formula & symmetry & case & method & result \\
\hline
Li₂IrI₅Br & Cm & - & rVV10 & compression modulus 19 GPa \\
Au4In3Sb3 & P3m1 & (11-20) surface, 4.6 Å film & HSE06 & work function 4.32 eV \\
Ga₆P₅Sb & P3m1 & Zn on the Ga site (site 3 of 6), sublattice concentration 1/18 & PBEsol+D3(BJ) & computed energy separation between the highest filled and lowest empty states 0.000 eV \\
Ca₂MgPd₄Sb₃ & P-4m2 & neutral Pd vacancy defect (site 1 of 3), 30-atom supercell & r2SCAN & electronic DOS in a window of about ±0.4 eV centered on the Fermi energy 0.443 states/eV per atom \\
Hf₃ZrS₅Se₃ & P3m1 & - & r2SCAN+D3(BJ)-ATM & computed largest eigenvalue gap in the neighborhood of the Fermi level 0.476 eV; computed energy separation between the highest filled and lowest empty states 0.476 eV \\
AlVO₄ (110) surface & Cmcm & d_slab = 13.6 Å & PBEsol & surface energy 1.41 J m⁻² \\
Ga₂AlAs₃ & R3 & Si on the Al site (site 1 of 2), sublattice concentration 1/8 & HSE06 & computed largest eigenvalue gap in the neighborhood of the Fermi level 1.453 eV; computed energy separation between the highest filled and lowest empty states 0.000 eV \\
Y2TeSe & R3m & neutral Te-on-Se antisite, 28-atom cell, from the pure elements & r2SCAN & ΔEf 1.28 eV \\